DFT results

[PET-MAD-S 1.6 (machine-learned potential)] monoclinic GaAl3N3P (No. 8), +3% biaxial (010) strain at constant perpendicular cell length: total energy per atom referenced to zero strain = 25.73 meV atom⁻¹, direction-averaged in-plane stress σip (positive for tension) = 9.964 GPa
[PBEsol] orthorhombic ordered Ba0.5Sr0.5BrI (No. 74): E_form = -2.2 eV atom⁻¹